NbMo3S4Se4 (space group Pmm2), Br_S (next to 3 Mo), site fraction 1/16 by r²SCAN+D3(BJ) -> density of states within about 0.4 eV of the Fermi level 0.258 states/eV per atom
LaHfRh2 (space group P4/mmm) by DFT-PBEsol -> density of states within about 0.4 eV of the Fermi level 0.799 states/eV per atom
Pt5Cu6 (space group P1), neutral B interstitial, 33-atom cell by BEEF-vdW -> density of states within about 0.4 eV of the Fermi level 0.561 states/eV per atom
VNiP (space group P-62m) by HISS -> density of states within about 0.4 eV of the Fermi level 0.299 states/eV per atom